α-cristobalite SiO2(101) with 4.9 single silanols per nm², reaction O-H* + NbCl5 → O-NbCl4* + HCl (first ligand exchange), 1.63 nm² cell by r2SCAN+rVV10 -> calculated thin-slab E$_g$ including surface states prior to reaction 6.71 eV, calculated thin-slab band gap including surface states after the reaction and removal of any gaseous product 2.97 eV
Si(111) with hydrogen termination, reaction GeH2(g) + H* → GeH3* (insertion in a surface bond) at a surface Si atom, lateral cell size 1.15 nm² by HSE06-D3(BJ)//r2SCAN+rVV10 (remark: its k-points omit Γ, so the gap may be too wide) -> calculated thin-slab E$_g$ including surface states prior to reaction 1.68 eV, top of the slab's occupied states referenced to vacuum before the step -5.24 eV, position of the initial slab's lowest empty electronic state relative to E$_{vac}$ -3.56 eV, calculated energy gap of the thin slab including surface states at the reaction's saddle point 1.68 eV, calculated post-reaction bandgap of the thin slab with surface states included and the products still adsorbed 1.68 eV